DFT results

[r²SCAN] w-Zn0.67Mg0.33O:Sr with Sr at 16.7% of cation sites, zero stress, one Zn24Mg16Sr8O48 SQS supercell, coherent switching path through the planar layered-hexagonal structure (remark: the same calculation in r2SCAN+rVV10 missed its lab check; real films switch at far lower fields): homogeneous-switching coercive field from the path's steepest slope, forward = 12.8 MV/cm, intrinsic coercive field for backward switching, from the steepest slope of the energy path = 14.2 MV/cm
[ωB97M-V/C-PCM//B3LYP-D4] the aqueous cleavage of the Si-O bond of Si(OH)3-OC(O)CH3 (a cluster model of deposited SiO2) by F⁻, 3 further explicit waters, etchant at 1 mol/L, associative path (remark: this method missed its lab check; the change with temperature is unreliable): log10 of the reaction rate per bond in 1/s from the Eyring equation at 80 °C with 1 M etchant = 7.6
[r²SCAN] Mo in No. 229, ordered V-for-Mo substitution (1 per 16 Mo sites), neutral Mo15V supercell, space group Pm-3m, uniaxial tension along [100], transverse stresses relaxed: strain energy at 1% tensile strain = 1.9 meV atom⁻¹, strain energy at 2.5% tensile strain = 11.7 meV atom⁻¹, strain energy at 5% tensile strain = 44.1 meV atom⁻¹, strain energy at 7.5% tensile strain = 94.0 meV atom⁻¹, strain energy at 10% tensile strain = 156.7 meV atom⁻¹, strain energy at 12.5% tensile strain = 226.0 meV atom⁻¹
[HSE06 on r2SCAN geometries] amorphous 1:2:1 indium-gallium-zinc oxide, O atom (bonded to 2 Ga and 1 Zn; 3.73 Å from the defect) at interstitial H (charge -1; as a hydroxyl; nearest metals Ga at 2.4 Å, Ga at 2.4 Å, In at 2.8 Å, Ga at 2.9 Å and Ga at 3.0 Å) (remark: such values missed their lab check; a learned potential made the glass; it may ionize in a larger cell; metals trap two of the electrons, and in HSE06 such forms are almost never as stable as charge +1; includes a lasting rearrangement of the glass): ¹⁷O quadrupolar coupling constant C_Q = 5.47 MHz
[PBEsol on HSE06 geometries] alpha-Al2O3 in R-3c, vanadium (V, which isn't a vacancy) on Al's site, charge -1, spin 3/2, about C3 symmetry, nucleus: V with 6 O at 2.03 to 2.08 Å, part of the defect and with the most spin: net spin within the atom's Voronoi cell = 2.570 electrons
[r²SCAN] GaAlAs2 in the P-4m2 structure with 6.25% substitution of Ga by Si (6.8×10²⁰ cm⁻³), ordered-alloy model, periodic arrangement of neutral dopant atoms, cell size and shape as in the undoped r2SCAN bulk (remark: not checked against measurements): spin-orbit-induced change in the band-filling energy E_F − E_c of the undoped host at equivalent rigid-band electron doping = -0.001 eV
[optB88-vdW//rev-vdW-DF2] adlayer of iPr-amd on Al-terminated Ni2Al3(10-11), 1.93 nm² cell, iPr-amd: N,N'-diisopropylacetamidinate (remark: not checked against measurements): E_f/adsorbate (mean) at 0.5 per nm², gas references CH4, NH3 and H2 = 3.99 eV, E_f/adsorbate (mean) at 1.0 per nm², gas references CH4, NH3 and H2 = 3.96 eV, E_f/adsorbate (mean) at 1.6 per nm², gas references CH4, NH3 and H2 = 4.08 eV, E_f/adsorbate (mean) at 2.1 per nm², gas references CH4, NH3 and H2 = 4.22 eV
[PBE0-D3(BJ)//ωB97X-D3(BJ)] the gas-phase oxidative addition Pt(CH3)2(CO)2 + Cl2 → Pt(CH3)2Cl2(CO)2 (remark: the same calculation in ωB97M-V missed its lab check on transition metals' reaction enthalpies): ΔH of reaction at 298 K = -140.9 kJ mol⁻¹